Simulation summary

r2SCAN+rVV10 run on SrO:Mg (rock salt, 1 Mg_Sr in 16 f.u.), fully relaxed (remark: not checked against measurements) finished: energy relative to 0.937 rock-salt SrO + 0.063 rock-salt MgO = 100.0 meV per formula unit